{"formula": "BaSrPt2Ge6", "sg": "Amm2", "xc": "TM", "remark": "doubtful", "density of states within about 0.2 eV of the Fermi level [states/eV per atom]": 0.330}
{"formula": "In2S2Se", "sg": "R-3m", "xc": "rev-vdW-DF2", "formation energy [eV/atom]": -0.58}
{"formula": "CHf2In MAX phase", "sg": "P63/mmc, No. 194", "xc": "PET-OMat-S (machine-learned potential)", "volume [Å³/atom]": 17.8}
{"formula": "ordered Cd0.5Hg0.5Se", "sg": "Fd-3m, No. 227", "xc": "PBEsol", "formation energy [eV/atom]": -0.28}